DFT results

Mg1 S1 Se3 Zn3 (010) in Cm, t_film = 4.0 Å; r2SCAN+D4; theoretical minimum direct band gap: 3.426 eV
Cl2 Fr3 H1 in P-3m1, Ba_Fr center (next to 3 Cl and 3 H), 1 out of 12; DFT (PBEsol) (remark: doubtful: the moment doesn't fit the electron count, so bands are partly filled on this k-mesh); net magnetic moment of the simulation cell (spin only): 0.778 μ_B; largest local spin magnetic moment μ_spin: 0.044 μ_B
Bi2 Ga1 (110) in I4/mmm, t_film = 13.2 Å; HSE12s; density of states N(E) averaged over approximately EF ± 0.2 eV: 0.356 states/eV per atom
Co3 Fe4 Ni2 Pt1 in P4mm; WC (remark: doubtful: it includes the strain energy of another functional's geometry); E_f: -0.02 eV atom⁻¹
Ag3 Br6 Cs1 in P1, V_Br[0] center (site 6 of 6), 30-atom simulation cell, with respect to the elemental phases; MACE-MPA-0+D3(BJ) (machine-learned potential); defect formation energy: 0.55 eV
Cu3 Pt4 in R3, Pt_Cu[0] center, 28 atoms per supercell; DFT (PBEsol); density of states N(E) averaged over approximately EF ± 0.4 eV: 0.847 states/eV per atom
bismuth tantalate in P-1; DFT (r2SCAN); E_f: -2.45 eV atom⁻¹
Ca2SnO4 in Pbam, Zr substituting for Ca, 1 in 8; TM; theoretical widest gap in the density of states around EF: 1.644 eV; theoretical HOMO-LUMO energy gap ΔEHL: 0.651 eV; vs observed: undoped Ca2SnO4 (Pbam): band gap = 5.05 eV
Ir4 Mg3 Ta1 in P4/mmm, Fe_Ir center, 1 out of 16; DFT (r2SCAN); density of states N(E) averaged over approximately EF ± 0.4 eV: 0.286 states/eV per atom; spin polarization ratio near the Fermi energy: -16.08 %; net magnetic moment of the simulation cell (spin only): 1.757 μ_B; largest local spin magnetic moment μ_spin: 2.301 μ_B
Al3 Co2 Fe1 (101) in P4/mmm, t_film = 8.0 Å; DFT (r2SCAN) (remark: doubtful); avg. NN distance rNN: 2.430 Å; film thickness t from the outermost nuclear positions: 7.245 Å; shortest interatomic distance: 2.391 Å
Cu1 Ge1 Ti1 (11-20) in P63mc, t_film = 6.1 Å; hybrid DFT (HSE06); density of states N(E) averaged over approximately EF ± 0.2 eV: 0.494 states/eV per atom
tantalum(IV) sulfide in R-3m; DFT (PBEsol); density of states N(E) averaged over approximately EF ± 0.4 eV: 0.464 states/eV per atom
Cu4 Ni1 Pt5 in P4/mmm; DFT (PBEsol) (remark: without LO-TO splitting); ω_max(Γ): 251 cm⁻¹
dicopper tin trisulfide (010) in Imm2, t_film = 17.1 Å; DFT (r2SCAN); electron affinity: 4.83 eV
Ta2Mo in I4/mmm, (110) surface, 4.5 Å film; hybrid DFT (HSE06) (remark: doubtful); density of states N(E) averaged over approximately EF ± 0.2 eV: 0.778 states/eV per atom
Zr3Ni4As2Sb2 in I-42m; DFT (PBEsol); harmonic mean of the directional hole effective masses: 2.188 m_0
Al3 Cu2 La1 in P6/mmm, V_La[0] center, 72-atom simulation cell, with respect to the elemental phases; SevenNet-0 (machine-learned potential); defect formation energy: 3.14 eV
hexagonal zirconium monoxide (10-11) in P-62m, t_film = 5.2 Å; DFT (r2SCAN); density of states N(E) averaged over approximately EF ± 0.2 eV: 0.545 states/eV per atom
U2W in I4/mmm, (100) surface, 5.1 Å film; HSE12s; theoretical band gap: 0.00 eV
Sc3In3Ga2N8 in C2/m, S substituting for N (site 5 of 5), 1 in 24; DFT (r2SCAN); lattice parameter along the a axis: 10.12 Å; b lattice parameter: 4.589 Å; lattice parameter c: 9.062 Å; mean distance between the dopant and its 6 nearest neighbours: 2.476 Å; relative variation of the volume per atom: 3.090 %
rock-salt TiC in Fm-3m; r2SCAN+SOC; density of states N(E) averaged over approximately EF ± 0.4 eV: 0.135 states/eV per atom
Cr2 Fe1 Ga1 N1 in P4/mmm, V_Fe[0] center, 30 atoms per supercell; HSE12s; net magnetic moment of the simulation cell (spin only): 54.84 μ_B; largest local spin magnetic moment μ_spin: 3.190 μ_B
SrHOCl in P63mc; SevenNet-0 (machine-learned potential); E_f: -2.20 eV atom⁻¹
Co1 P2 W1 in P63/mmc, Ni_Co center, 1 out of 8; r2SCAN-L; density of states N(E) averaged over approximately EF ± 0.4 eV: 0.393 states/eV per atom